Computed values

Within HSE, ZnSe [P42/mnm] is found to have a calculated bandgap energy of 2.55 eV. Experimentally, ZnSe (F-43m) has a band gap of 2.7 eV (p-type). Within r²SCAN, ZrPtAl [P-62c] is found to have a Bader partial charge averaged over Zr sites of 1.72 e, a Bader partial charge averaged over Pt sites of -3.25 e and a Bader partial charge averaged over Al sites of 1.53 e. Within r²SCAN+rVV10, La₆Sb₃P₂Te [C2/m] is found to have a stiffness matrix element C46 of -9.9 GPa. Within r²SCAN+U+rVV10 shifted to the HSE06 gap, Mg₂VBr₆ [C2/m] is found to have a photon energy at which the direct absorption coefficient reaches 1 μm⁻¹ of 4.58 eV, a calculated offset of the absorption onset above the band gap of 0.21 eV, a photon energy at which the direct absorption coefficient reaches 10 μm⁻¹ of 5.75 eV, a linear absorption coefficient (direct transitions, 589 nm) of 0.00 per μm and a photovoltaic efficiency limit of a 0.5 μm film from direct optical transitions of 0.0 %. Mn₃FeO₈ [P6₃mc] was studied in r²SCAN+U, where its Bader partial charge averaged over Mn sites equals 2.00 e, its Bader partial charge averaged over Fe sites equals 1.98 e and its Bader partial charge averaged over O sites equals -1.00 e. RbBaCoH6 [F-43m] was studied in r²SCAN, where its formation energy equals -0.45 eV atom⁻¹. Cu2ZnSiTe3S [Cm] was studied in r²SCAN, where its electron effective mass equals 0.27 m_0. Within r²SCAN, La₂TiIr₄Ge₃ [P4̄m2] is found to have a Drude plasma energy ħΩ_p of 2.75 eV, a r.m.s. Fermi speed of 3.34 ×10⁵ m/s, a λ × ρ_0 of 23.2 ×10⁻¹⁶ Ω m², a lowest Drude plasma frequency of 1.67 eV, a largest principal plasma frequency of 3.16 eV and a ρλ along the most favorable axis of 17.8 ×10⁻¹⁶ Ω m².